Relaxed structures from a DFT study of Fe on Zn's site in MgZn7Se8 (F-43m)

They can include metastable forms and reference structures, such as a clean host or a free molecule. Learned potentials proposed many of the starting structures, and made any amorphous part.

A periodic cell (FeMg4Se32Zn27, charge -2, atomic moments summing to 2.2 μB), relaxed in r2SCAN:
64
Lattice="0 11.4043 0 -11.4043 0 0 0 0 11.4043" pbc="T T T"
Mg -11.388 0.016 0.009
Zn -5.688 0.012 0.006
Zn -8.567 2.824 0.021
Zn -2.836 2.882 0.019
Zn -0.029 5.685 0.018
Zn -8.573 8.547 0.019
Zn -2.84 8.57 0.001
Se -4.266 1.43 1.427
Se -1.415 4.267 1.435
Se -9.98 7.119 1.43
Se -7.116 9.974 1.42
Se -9.953 1.461 1.466
Se -7.16 4.248 1.454
Se -4.247 7.174 1.455
Se -1.457 9.957 1.46
Zn -8.56 0.018 2.821
Zn -5.693 2.862 2.84
Zn -2.835 5.684 2.82
Zn -11.386 8.57 2.842
Zn -2.835 0.021 2.879
Fe -0.021 2.847 2.854
Zn -8.567 5.681 2.878
Zn -5.72 8.541 2.867
Se -7.15 1.464 4.238
Se -9.954 4.236 4.24
Se -1.45 7.167 4.231
Se -4.247 9.938 4.243
Se -1.423 1.432 4.269
Se -4.265 4.275 4.272
Se -7.133 7.123 4.288
Se -9.976 9.995 4.271
Mg -5.703 0.002 5.7
Zn -0.027 0.02 5.682
Zn -2.834 2.824 5.681
Zn -8.562 2.881 5.684
Mg -11.388 5.693 5.686
Zn -5.687 5.696 5.69
Zn -2.843 8.547 5.698
Zn -8.561 8.569 5.685
Se -9.977 1.431 7.112
Se -7.117 4.282 7.131
Se -4.274 7.131 7.123
Se -1.427 9.979 7.127
Se -4.246 1.458 7.167
Se -1.457 4.243 7.15
Se -9.946 7.171 7.163
Se -7.165 9.948 7.159
Zn -8.562 0.017 8.537
Zn -11.387 2.861 8.538
Zn -2.842 5.701 8.538
Zn -5.701 8.558 8.548
Zn -2.843 0.004 8.559
Zn -5.721 2.835 8.562
Zn -8.573 5.682 8.558
Zn -0.023 8.544 8.561
Se -1.451 1.471 9.939
Se -4.248 4.245 9.932
Se -7.172 7.165 9.94
Se -9.946 9.943 9.935
Se -7.132 1.414 9.983
Se -9.979 4.273 9.988
Se -1.438 7.126 9.981
Se -4.274 9.983 9.975
Mg -5.705 5.703 11.403

A periodic cell (FeMg4Se32Zn27, charge -1, atomic moments summing to 2.8 μB), relaxed in r2SCAN:
64
Lattice="0 11.4043 0 -11.4043 0 0 0 0 11.4043" pbc="T T T"
Mg -11.383 0.021 0.011
Zn -5.697 0.008 0.01
Zn -8.565 2.819 0.023
Zn -2.835 2.883 0.023
Zn -0.031 5.685 0.017
Zn -8.575 8.547 0.016
Zn -2.843 8.562 0.01
Se -4.272 1.43 1.426
Se -1.414 4.272 1.43
Se -9.981 7.12 1.433
Se -7.12 9.971 1.419
Se -9.946 1.464 1.462
Se -7.157 4.252 1.45
Se -4.242 7.168 1.454
Se -1.455 9.958 1.459
Zn -8.561 0.022 2.818
Zn -5.708 2.853 2.849
Fe -0.011 2.855 2.848
Zn -2.835 5.68 2.819
Zn -2.835 0.021 2.883
Zn -8.565 5.68 2.883
Zn -5.703 8.548 2.852
Zn 0.001 8.557 2.852
Se -7.156 1.458 4.244
Se -9.946 4.24 4.239
Se -1.458 7.159 4.236
Se -4.244 9.941 4.241
Se -1.416 1.433 4.269
Se -4.271 4.275 4.272
Se -7.123 7.136 4.282
Se -9.976 9.992 4.266
Mg -5.698 0.004 5.698
Zn -0.026 0.018 5.683
Zn -2.835 2.819 5.681
Zn -8.561 2.885 5.679
Mg -11.383 5.692 5.681
Zn -5.697 5.692 5.694
Zn -8.571 8.561 5.69
Zn -2.843 8.55 5.692
Se -9.976 1.436 7.114
Se -1.454 4.242 7.148
Se -7.12 4.282 7.135
Se -4.274 7.132 7.124
Se -1.427 9.98 7.126
Se -4.243 1.46 7.165
Se -9.946 7.167 7.162
Se -7.169 9.95 7.156
Zn -8.571 0.011 8.545
Zn 0.001 2.85 8.549
Zn -2.844 5.691 8.543
Zn -2.843 0.009 8.557
Zn -5.703 2.85 8.557
Zn -8.574 5.686 8.559
Zn -5.713 8.554 8.552
Zn -0.007 8.554 8.553
Se -1.458 1.466 9.947
Se -4.242 4.248 9.938
Se -7.176 7.165 9.942
Se -9.947 9.945 9.939
Se -7.123 1.421 9.97
Se -9.98 4.269 9.986
Se -1.432 7.133 9.972
Se -4.274 9.981 9.974
Mg -5.701 5.708 11.399

A periodic cell (FeMg4Se32Zn27, charge +1, atomic moments summing to 4.5 μB), relaxed in r2SCAN:
64
Lattice="0 11.4043 0 -11.4043 0 0 0 0 11.4043" pbc="T T T"
Se -4.287 1.426 1.423
Se -1.414 4.267 1.434
Se -9.979 7.143 1.42
Se -7.135 9.982 1.419
Se -9.946 1.489 1.486
Se -7.157 4.251 1.452
Se -4.236 7.165 1.457
Se -1.453 9.948 1.451
Zn -5.707 2.858 2.845
Fe -0.01 2.856 2.846
Zn -8.53 5.736 2.814
Zn -0.014 8.552 2.847
Zn -2.875 11.378 2.815
Zn -2.878 5.727 2.888
Zn -5.703 8.555 2.853
Zn -8.534 11.368 2.892
Se -7.158 1.464 4.237
Se -9.947 4.216 4.214
Se -1.46 7.169 4.245
Se -4.235 9.949 4.244
Se -1.403 1.449 4.254
Se -4.287 4.279 4.276
Se -7.132 7.13 4.277
Se -9.981 9.962 4.277
Mg -5.697 0.001 5.702
Zn -8.535 2.809 5.737
Zn -2.875 2.887 5.73
Zn -5.708 5.71 5.712
Mg -0.009 5.714 5.703
Zn -8.547 8.55 5.721
Zn -2.865 8.547 5.714
Zn -11.371 11.376 5.73
Se -9.982 1.425 7.143
Se -7.135 4.282 7.123
Se -4.282 7.13 7.131
Se -1.431 9.984 7.122
Se -4.235 1.458 7.158
Se -1.452 4.252 7.159
Se -9.946 7.159 7.157
Se -7.154 9.951 7.155
Zn -2.855 5.705 8.548
Zn -5.708 8.558 8.549
Zn -5.703 2.85 8.55
Zn -0.014 2.856 8.555
Zn -8.55 5.718 8.553
Zn -0.001 8.554 8.551
Zn -8.547 11.385 8.555
Zn -2.862 11.394 8.56
Se -1.458 1.458 9.938
Se -4.237 4.246 9.942
Se -7.154 7.165 9.938
Se -9.946 9.949 9.946
Se -7.132 1.424 9.975
Se -9.978 4.281 9.964
Se -1.429 7.129 9.976
Se -4.28 9.975 9.976
Zn -2.879 2.813 11.379
Zn -8.529 2.887 11.371
Zn -11.374 5.73 11.376
Mg -5.697 5.712 11.395
Zn -8.548 8.551 11.384
Zn -2.853 8.558 11.401
Zn -5.708 11.394 11.395
Mg -0.008 11.403 11.393

A periodic cell (FeMg4Se32Zn27, charge +3, atomic moments summing to 1.4 μB), relaxed in r2SCAN with forces of up to 0.14 eV/Å left:
64
Lattice="0 11.4043 0 -11.4043 0 0 0 0 11.4043" pbc="T T T"
Mg -11.401 0.03 0.014
Zn -8.524 2.88 0.001
Zn -5.723 11.391 0
Se -4.272 1.417 1.419
Se -1.402 4.272 1.428
Se -9.969 7.137 1.427
Se -7.14 9.982 1.42
Se -1.449 9.955 1.445
Se -9.912 1.529 1.489
Se -7.12 4.254 1.451
Se -4.231 7.182 1.467
Fe 0 2.862 2.847
Zn -8.523 5.711 2.827
Zn -0.025 8.549 2.85
Zn -2.85 11.39 2.842
Zn -5.69 2.833 2.854
Zn -2.87 5.709 2.876
Zn -5.705 8.564 2.869
Zn -8.553 11.386 2.88
Se -7.158 1.462 4.231
Se -9.914 4.214 4.18
Se -1.464 7.171 4.24
Se -4.227 9.958 4.242
Se -1.402 1.463 4.256
Se -4.287 4.284 4.275
Se -7.126 7.137 4.282
Se -9.98 9.97 4.269
Mg -5.706 0.002 5.706
Zn -8.541 2.816 5.711
Zn -2.865 2.872 5.706
Mg -11.399 5.698 5.678
Zn -5.724 5.689 5.727
Zn -8.564 8.546 5.728
Zn -2.867 8.555 5.719
Zn -11.393 11.396 5.701
Se -9.981 1.434 7.126
Se -7.142 4.272 7.135
Se -1.443 4.25 7.14
Se -4.289 7.138 7.124
Se -1.413 9.986 7.12
Se -4.222 1.465 7.152
Se -9.946 7.153 7.164
Se -7.172 9.958 7.158
Zn -0.023 2.849 8.548
Zn -2.863 5.697 8.524
Zn -5.697 2.828 8.551
Zn -8.572 5.7 8.579
Zn -0.014 8.538 8.568
Zn -5.732 8.557 8.555
Zn -8.577 11.388 8.562
Zn -2.857 11.388 8.551
Se -1.457 1.463 9.935
Se -4.223 4.234 9.923
Se -7.165 7.167 9.943
Se -9.959 9.954 9.949
Se -7.134 1.427 9.968
Se -9.981 4.272 9.981
Se -1.438 7.118 9.972
Se -4.284 9.984 9.97
Zn -2.865 2.823 11.396
Zn -11.399 5.716 11.402
Mg -5.678 5.711 11.389
Zn -8.574 8.547 11.389
Zn -2.865 8.557 11.393

A periodic cell (FeMg4Se32Zn27, charge +3, atomic moments summing to 3 μB), relaxed in r2SCAN with forces of up to 0.12 eV/Å left:
64
Lattice="0 11.4043 0 -11.4043 0 0 0 0 11.4043" pbc="T T T"
Zn -2.857 8.554 0
Se -4.288 1.427 1.417
Se -7.152 4.253 1.449
Se -1.408 4.268 1.434
Se -9.974 7.143 1.418
Se -1.452 9.946 1.45
Se -7.137 9.978 1.421
Se -9.945 1.494 1.485
Se -4.232 7.169 1.459
Zn -5.712 2.855 2.847
Fe -0.003 2.86 2.843
Zn -8.53 5.732 2.815
Zn -0.017 8.545 2.846
Zn -2.876 11.376 2.813
Zn -2.882 5.727 2.889
Zn -5.701 8.553 2.858
Zn -8.534 11.371 2.892
Se -7.156 1.465 4.237
Se -1.399 1.454 4.249
Se -9.944 4.218 4.209
Se -1.461 7.171 4.24
Se -4.228 9.949 4.238
Se -4.289 4.284 4.276
Se -7.132 7.133 4.277
Se -9.977 9.963 4.273
Mg -5.694 0 5.702
Zn -8.533 2.81 5.735
Zn -2.876 2.889 5.731
Zn -5.719 5.709 5.721
Mg -0.009 5.712 5.701
Zn -8.553 8.544 5.729
Zn -2.86 8.548 5.708
Zn -11.37 11.375 5.73
Se -9.976 1.428 7.142
Se -7.137 4.282 7.128
Se -4.276 7.134 7.128
Se -1.427 9.987 7.119
Se -4.228 1.464 7.157
Se -1.451 4.252 7.16
Se -9.947 7.164 7.16
Se -7.156 9.949 7.157
Zn -5.702 2.844 8.552
Zn -0.015 2.854 8.56
Zn -8.555 5.721 8.556
Zn -2.857 5.701 8.551
Zn -5.712 8.552 8.554
Zn -0.007 8.551 8.554
Zn -8.552 11.377 8.563
Zn -2.86 11.397 8.558
Se -1.461 1.462 9.935
Se -4.233 4.243 9.937
Se -7.159 7.17 9.937
Se -9.947 9.946 9.942
Se -7.132 1.426 9.974
Se -9.974 4.284 9.963
Se -1.429 7.129 9.977
Se -4.277 9.978 9.973
Mg -0.009 0.001 11.395
Zn -2.881 2.813 11.378
Zn -8.53 2.887 11.375
Zn -11.375 5.726 11.379
Mg -5.694 5.713 11.394
Zn -8.556 8.55 11.384
Zn -5.719 11.384 11.398

A periodic cell (FeMg8Se64Zn55, atomic moments summing to 3.7 μB), relaxed in r2SCAN:
128
Lattice="-11.4043 0 11.4043 0 11.4043 11.4043 -11.4043 11.4043 0" pbc="T T T"
Zn -8.554 8.555 0
Fe -0.005 2.851 2.846
Zn -5.704 2.852 2.851
Zn -8.552 5.703 2.851
Zn -2.86 5.706 2.853
Zn -11.404 8.556 2.85
Zn -5.704 8.555 2.853
Se -4.283 4.278 4.28
Se -7.13 7.129 4.278
Se -9.977 9.982 4.273
Se -12.839 12.835 4.27
Zn -8.554 2.851 5.704
Zn -2.853 2.852 5.702
Mg -11.404 5.699 5.703
Zn -5.707 5.703 5.706
Zn -14.256 8.555 5.701
Zn -8.556 8.557 5.703
Zn -2.847 8.55 5.702
Zn -11.406 11.409 5.698
Mg -5.697 11.399 5.705
Se -7.131 4.275 7.133
Se -4.275 7.126 7.129
Se -12.829 9.978 7.127
Se -9.977 12.833 7.122
Se -9.944 7.161 7.161
Se -7.163 9.943 7.163
Se -15.646 12.866 7.159
Se -12.86 15.645 7.157
Zn -2.845 5.702 8.549
Zn -8.556 11.405 8.55
Zn -8.553 0.002 8.555
Zn -11.405 2.852 8.556
Zn -5.699 2.852 8.552
Zn -14.256 5.701 8.555
Zn -8.558 5.703 8.558
Zn -17.107 8.554 8.553
Zn -11.404 8.553 8.553
Zn -5.702 8.554 8.553
Zn -14.255 11.406 8.552
Zn -2.847 11.406 8.557
Zn -11.404 14.257 8.551
Zn -5.704 14.254 8.552
Zn -8.554 17.107 8.551
Se -7.159 7.161 9.945
Se -9.942 9.944 9.943
Se -12.861 12.864 9.944
Se -15.64 15.647 9.939
Se -9.979 4.271 9.984
Se -12.83 7.126 9.979
Se -15.677 9.975 9.978
Se -4.275 9.977 9.979
Se -18.527 12.83 9.976
Se -7.13 12.827 9.976
Se -9.977 15.679 9.977
Se -12.828 18.531 9.978
Zn -11.407 5.7 11.408
Zn -8.557 8.549 11.404
Zn -14.256 8.552 11.406
Zn -2.846 8.558 11.405
Mg -22.8 11.417 11.417
Zn -17.104 11.404 11.404
Mg -11.403 11.401 11.405
Zn -5.707 11.401 11.403
Zn -19.945 14.259 11.401
Zn -14.254 14.255 11.404
Zn -8.553 14.256 11.404
Zn -2.861 14.255 11.402
Mg -17.097 17.108 11.4
Zn -11.404 17.107 11.404
Mg -5.703 17.104 11.404
Se -12.841 4.273 12.834
Se -9.979 7.122 12.833
Se -18.529 9.976 12.829
Se -7.131 9.973 12.83
Se -15.678 12.828 12.831
Se -4.284 12.826 12.827
Se -12.829 15.679 12.831
Se -9.978 18.532 12.831
Se -15.651 7.164 12.865
Se -12.864 9.941 12.865
Se -21.331 12.881 12.877
Se -9.944 12.864 12.862
Se -18.556 15.649 12.861
Se -7.163 15.645 12.865
Se -15.642 18.569 12.862
Se -12.861 21.353 12.865
Zn -11.405 8.551 14.256
Zn -5.699 8.555 14.255
Zn -19.948 11.403 14.257
Zn -14.253 11.403 14.255
Zn -8.554 11.404 14.256
Zn -2.854 11.405 14.254
Zn -17.104 14.256 14.256
Zn -11.404 14.255 14.256
Zn -19.945 17.111 14.253
Zn -14.255 17.108 14.256
Se -12.861 7.156 15.646
Se -15.642 9.941 15.646
Se -7.161 12.863 15.648
Se -21.334 15.633 15.626
Se -9.942 15.646 15.645
Se -12.861 18.567 15.647
Se -15.644 21.35 15.643
Se -9.978 9.975 15.681
Se -12.829 12.828 15.682
Se -18.557 12.861 15.65
Se -15.678 15.679 15.682
Se -18.526 18.534 15.679
Zn -8.553 8.552 17.106
Zn -11.404 11.404 17.107
Zn -19.949 14.257 17.108
Zn -14.253 14.256 17.109
Mg -22.8 17.092 17.092
Zn -17.104 17.107 17.107
Mg -17.106 22.806 17.107
Se -12.829 9.977 18.533
Se -9.978 12.829 18.535
Se -18.528 15.68 18.534
Se -15.677 18.532 18.534
Se -15.644 12.863 18.567
Se -12.864 15.645 18.57
Se -21.352 18.562 18.559
Se -18.57 21.347 18.568
Zn -11.402 8.554 19.958
Se -15.649 15.644 21.346
Se -18.566 18.566 21.349
Se -12.861 12.866 21.355
Se -21.351 21.354 21.352

A periodic cell (FeMg8Se64Zn55, charge -1, atomic moments summing to 2.8 μB), relaxed in r2SCAN:
128
Lattice="-11.4043 0 11.4043 0 11.4043 11.4043 -11.4043 11.4043 0" pbc="T T T"
Zn -8.551 5.706 2.848
Zn -5.689 2.852 2.853
Fe -0.01 2.853 2.853
Zn -11.402 8.574 2.853
Zn -14.236 11.428 2.893
Se -4.27 4.272 4.277
Se -7.127 7.129 4.278
Se -9.975 9.989 4.274
Se -12.814 12.845 4.261
Zn -8.551 2.85 5.705
Mg -11.405 5.704 5.705
Zn -5.695 5.694 5.694
Zn -14.256 8.558 5.705
Zn -8.563 8.564 5.694
Mg -17.103 11.4 5.705
Zn -11.438 11.427 5.68
Zn -14.237 14.215 5.68
Se -7.128 4.277 7.131
Se -4.275 7.127 7.128
Se -12.831 9.973 7.133
Se -9.976 12.832 7.117
Se -9.942 7.161 7.162
Se -7.162 9.946 7.161
Se -15.653 12.859 7.166
Se -12.866 15.643 7.152
Zn -14.256 11.404 8.549
Zn -8.562 11.415 8.544
Zn -11.403 14.256 8.533
Zn -14.247 17.1 8.544
Zn -11.403 2.854 8.574
Zn -14.256 5.705 8.559
Zn -8.563 5.695 8.565
Zn -17.107 8.554 8.554
Zn -11.409 8.554 8.553
Zn -5.703 8.555 8.554
Zn -19.957 11.404 8.56
Zn -17.105 14.249 8.553
Se -7.16 7.16 9.947
Se -9.941 9.943 9.944
Se -12.858 12.863 9.943
Se -15.646 15.649 9.944
Se -9.975 4.271 9.992
Se -12.829 7.13 9.976
Se -15.677 9.975 9.978
Se -4.275 9.979 9.98
Se -18.525 12.827 9.974
Se -7.127 12.828 9.977
Se -9.979 15.679 9.975
Se -12.831 18.534 9.977
Zn -14.24 2.888 11.428
Mg -17.102 5.702 11.403
Zn -11.438 5.679 11.429
Zn -14.256 8.549 11.404
Zn -8.562 8.543 11.414
Zn -19.956 8.561 11.402
Mg -22.791 11.425 11.429
Zn -17.108 11.402 11.402
Mg -11.405 11.399 11.401
Zn -5.695 11.415 11.414
Zn -19.971 14.218 11.432
Zn -14.255 14.254 11.4
Zn -8.551 14.259 11.402
Mg -17.111 17.098 11.411
Zn -11.401 17.11 11.402
Zn -14.248 19.968 11.413
Se -12.821 4.26 12.845
Se -9.976 7.115 12.834
Se -18.526 9.972 12.828
Se -7.128 9.975 12.83
Se -15.678 12.829 12.83
Se -4.269 12.83 12.835
Se -12.83 15.68 12.831
Se -9.979 18.535 12.831
Se -15.652 7.164 12.86
Se -12.859 9.941 12.864
Se -21.357 12.873 12.875
Se -9.945 12.861 12.861
Se -18.567 15.646 12.864
Se -7.159 15.646 12.864
Se -15.648 18.565 12.86
Se -12.866 21.359 12.868
Zn -14.241 5.68 14.219
Zn -17.105 8.554 14.248
Zn -19.969 11.431 14.221
Zn -11.403 8.534 14.255
Zn -14.255 11.402 14.252
Zn -8.552 11.403 14.258
Zn -17.12 14.257 14.256
Zn -11.403 14.256 14.255
Zn -19.969 17.082 14.292
Zn -14.256 17.113 14.259
Zn -17.105 19.959 14.262
Se -12.864 7.149 15.646
Se -15.646 9.943 15.65
Se -18.564 12.862 15.648
Se -7.159 12.861 15.649
Se -21.351 15.636 15.64
Se -9.944 15.648 15.648
Se -12.858 18.568 15.648
Se -9.979 9.974 15.68
Se -12.83 12.829 15.681
Se -15.679 15.68 15.681
Se -18.526 18.537 15.684
Se -15.651 21.344 15.651
Zn -14.247 8.545 17.098
Mg -17.11 11.409 17.101
Zn -11.402 11.402 17.11
Zn -19.968 14.289 17.084
Zn -14.256 14.26 17.111
Mg -22.792 17.08 17.083
Zn -17.109 17.11 17.11
Zn -19.958 19.952 17.109
Se -12.833 9.976 18.535
Se -9.979 12.83 18.536
Se -18.527 15.683 18.538
Se -15.678 18.532 18.535
Se -15.648 12.86 18.566
Se -12.859 15.646 18.569
Se -21.357 18.561 18.562
Se -18.568 21.348 18.567
Zn -14.248 11.415 19.967
Zn -17.105 14.263 19.957
Zn -19.957 17.111 19.951
Zn -22.802 19.959 19.957
Se -15.651 15.649 21.345
Se -12.864 12.865 21.362
Se -18.566 18.564 21.351
Se -21.355 21.352 21.353

A periodic cell (FeMg8Se64Zn55, charge +1, atomic moments summing to 4.4 μB), relaxed in r2SCAN:
128
Lattice="-11.4043 0 11.4043 0 11.4043 11.4043 -11.4043 11.4043 0" pbc="T T T"
Fe -0.012 2.844 2.852
Zn -2.874 5.728 2.884
Zn -5.7 8.552 2.86
Zn -8.528 11.376 2.884
Se -4.281 4.272 4.276
Se -7.128 7.124 4.276
Se -9.978 9.967 4.277
Se -12.812 12.846 4.26
Zn -2.874 2.883 5.729
Zn -5.708 5.71 5.712
Mg -0.01 5.707 5.711
Zn -8.543 8.543 5.715
Zn -2.852 8.558 5.709
Zn -11.374 11.379 5.728
Mg -5.691 11.394 5.711
Zn -8.528 14.223 5.731
Se -7.129 4.271 7.128
Se -4.272 7.126 7.13
Se -12.833 9.978 7.128
Se -9.978 12.828 7.139
Se -9.949 7.157 7.161
Se -7.157 9.942 7.164
Se -15.645 12.859 7.158
Se -12.856 15.645 7.166
Zn -8.544 5.711 8.546
Zn -2.853 11.399 8.55
Zn -5.7 2.86 8.553
Zn -2.851 5.708 8.559
Zn -17.109 8.554 8.555
Zn -11.396 8.553 8.554
Zn -5.699 8.552 8.556
Zn -0.002 8.553 8.554
Zn -14.253 11.409 8.562
Zn -8.542 11.393 8.564
Zn -5.7 14.247 8.555
Zn -11.406 14.256 8.573
Zn -8.557 17.108 8.561
Se -7.158 7.158 9.949
Se -9.947 9.944 9.948
Se -15.643 15.644 9.945
Se -9.98 4.272 9.97
Se -12.833 7.123 9.983
Se -15.681 9.977 9.978
Se -4.272 9.975 9.98
Se -18.535 12.826 9.982
Se -7.129 12.83 9.982
Se -12.862 12.859 9.951
Se -9.976 15.678 9.982
Se -12.825 18.529 9.981
Zn -8.529 2.884 11.377
Zn -11.373 5.727 11.381
Mg -5.691 5.706 11.398
Zn -2.852 8.549 11.4
Zn -14.255 8.562 11.408
Zn -8.543 8.562 11.397
Zn -17.1 11.406 11.409
Mg -11.401 11.404 11.409
Zn -5.708 11.396 11.397
Mg -0.009 11.393 11.396
Zn -2.874 14.225 11.379
Zn -14.252 14.258 11.408
Zn -8.557 14.254 11.41
Zn -11.406 17.103 11.409
Mg -5.708 17.102 11.406
Zn -8.557 19.95 11.404
Se -9.98 7.136 12.833
Se -18.536 9.977 12.831
Se -7.129 9.978 12.835
Se -15.677 12.828 12.832
Se -4.281 12.83 12.834
Se -12.83 15.677 12.833
Se -9.976 18.528 12.832
Se -12.806 4.252 12.855
Se -15.644 7.155 12.86
Se -12.865 9.946 12.864
Se -21.362 12.894 12.894
Se -9.946 12.862 12.865
Se -18.559 15.643 12.867
Se -7.164 15.647 12.863
Se -15.644 18.564 12.865
Se -12.856 21.345 12.865
Zn -8.529 5.73 14.223
Zn -5.7 8.554 14.247
Zn -2.874 11.379 14.225
Zn -11.408 8.572 14.259
Zn -14.252 11.407 14.259
Zn -8.556 11.41 14.255
Zn -17.089 14.254 14.258
Zn -11.403 14.255 14.256
Zn -5.721 14.255 14.256
Zn -14.252 17.105 14.254
Zn -8.556 17.102 14.258
Zn -11.407 19.94 14.256
Se -12.856 7.163 15.65
Se -15.643 9.942 15.646
Se -18.558 12.861 15.649
Se -21.366 15.611 15.611
Se -9.944 15.644 15.648
Se -9.976 9.979 15.682
Se -12.829 12.829 15.681
Se -7.161 12.86 15.65
Se -15.677 15.679 15.683
Se -18.536 18.528 15.684
Se -12.863 18.56 15.651
Se -15.644 21.351 15.651
Zn -8.557 8.561 17.109
Zn -11.406 11.407 17.105
Mg -5.708 11.404 17.105
Zn -14.252 14.252 17.106
Zn -8.556 14.257 17.103
Zn -17.1 17.103 17.106
Mg -11.401 17.1 17.104
Zn -14.252 19.951 17.104
Se -12.826 9.977 18.534
Se -9.976 12.828 18.531
Se -18.536 15.68 18.532
Se -15.681 18.532 18.533
Se -15.644 12.862 18.567
Se -12.865 15.647 18.564
Se -21.348 18.56 18.562
Se -18.565 21.349 18.567
Zn -11.408 14.252 19.941
Zn -8.557 11.404 19.951
Zn -14.254 17.104 19.951
Se -12.856 12.861 21.349
Se -15.643 15.649 21.354
Se -18.564 18.564 21.351
Se -21.346 21.35 21.353

A periodic cell (FeMg4Se32Zn27, charge +1, net moment 5 μB), relaxed in HSE06:
64
Lattice="0 11.4043 0 -11.4043 0 0 0 0 11.4043" pbc="T T T"
Zn -5.707 -0.001 0
Zn -2.851 8.555 0
Se -4.28 1.43 1.429
Se -7.151 4.252 1.45
Se -1.407 4.255 1.448
Se -9.984 7.133 1.425
Se -7.135 9.986 1.427
Se -1.447 9.956 1.45
Se -9.966 1.492 1.49
Se -4.24 7.155 1.456
Zn -5.706 2.853 2.849
Fe -0.009 2.858 2.844
Zn -8.535 5.726 2.816
Zn -0.008 8.555 2.849
Zn -2.869 11.386 2.82
Zn -2.873 5.72 2.886
Zn -5.703 8.553 2.851
Zn -8.538 11.377 2.888
Se -7.158 1.459 4.242
Se -1.395 1.46 4.241
Se -9.967 4.213 4.209
Se -1.45 7.159 4.244
Se -4.242 9.956 4.242
Se -4.28 4.272 4.272
Se -7.134 7.125 4.271
Se -9.984 9.977 4.276
Mg -5.696 0.006 5.697
Zn -8.539 2.813 5.727
Zn -2.868 2.881 5.721
Zn -5.707 5.702 5.703
Mg -0.009 5.709 5.699
Zn -8.552 8.552 5.707
Zn -2.855 8.552 5.703
Zn -11.382 11.385 5.721
Se -9.984 1.427 7.129
Se -7.135 4.274 7.12
Se -4.275 7.128 7.122
Se -1.427 9.983 7.122
Se -4.24 1.46 7.151
Se -1.448 4.252 7.152
Se -9.95 7.154 7.15
Se -7.155 9.956 7.15
Zn -5.703 2.85 8.553
Zn -0.008 2.853 8.552
Zn -8.554 5.705 8.552
Zn -2.852 5.703 8.551
Zn -5.704 8.556 8.551
Zn -0.003 8.553 8.553
Zn -8.552 11.399 8.554
Zn -2.854 11.403 8.555
Se -1.45 1.458 9.948
Se -7.161 7.159 9.947
Se -7.134 1.43 9.982
Se -4.239 4.245 9.952
Se -9.983 4.276 9.973
Se -1.425 7.125 9.981
Se -9.95 9.956 9.952
Se -4.275 9.984 9.979
Mg -0.008 0.003 11.397
Zn -2.873 2.816 11.387
Zn -8.535 2.885 11.38
Zn -11.38 5.72 11.386
Mg -5.694 5.71 11.397
Zn -8.555 8.554 11.4

A periodic cell (FeMg4Se32Zn27, net moment 4 μB), relaxed in HSE06:
64
Lattice="0 11.4043 0 -11.4043 0 0 0 0 11.4043" pbc="T T T"
Mg -11.394 0.013 0.003
Zn -0.006 5.703 -0.001
Zn -8.562 8.55 -0.001
Zn -2.849 8.557 0.001
Se -4.282 1.424 1.421
Se -7.144 4.257 1.445
Se -1.457 4.29 1.411
Se -9.979 7.126 1.426
Se -7.128 9.972 1.422
Se -1.448 9.956 1.449
Se -9.92 1.457 1.451
Se -4.251 7.166 1.453
Fe -0.003 2.861 2.841
Zn -8.537 5.71 2.848
Zn -5.704 2.852 2.85
Zn -2.868 5.71 2.853
Zn -5.705 8.556 2.852
Zn -0.003 8.554 2.851
Zn -8.544 11.396 2.853
Zn -2.858 11.398 2.85
Se -7.151 1.452 4.249
Se -9.92 4.251 4.245
Se -1.454 7.156 4.246
Se -4.248 9.947 4.246
Se -1.445 1.422 4.282
Se -4.282 4.281 4.278
Se -7.124 7.137 4.276
Se -9.977 9.982 4.273
Mg -5.695 0 5.702
Zn -0.004 -0.001 5.702
Zn -8.543 2.848 5.71
Zn -2.859 2.852 5.709
Mg -11.394 5.699 5.689
Zn -5.707 5.704 5.707
Zn -8.557 8.554 5.705
Zn -2.851 8.551 5.703
Se -9.978 1.429 7.123
Se -7.128 4.279 7.134
Se -1.448 4.253 7.149
Se -4.274 7.131 7.127
Se -1.426 9.978 7.128
Se -4.248 1.455 7.159
Se -9.953 7.157 7.154
Se -7.156 9.953 7.153
Zn -2.848 5.7 8.549
Zn -2.851 -0.001 8.555
Zn -5.705 2.85 8.551
Zn -0.003 2.851 8.553
Zn -8.562 5.701 8.556
Zn -5.706 8.553 8.553
Zn -0.003 8.553 8.553
Zn -8.558 11.402 8.551
Se -4.251 4.25 9.94
Se -7.162 7.16 9.946
Se -9.953 9.953 9.949
Se -7.124 1.425 9.969
Se -1.454 1.456 9.951
Se -9.979 4.275 9.98
Se -1.427 7.132 9.973
Se -4.274 9.979 9.975
Zn -2.869 2.848 11.395
Zn -8.537 2.854 11.396
Mg -5.694 5.713 11.393
Zn -5.707 11.399 11.402
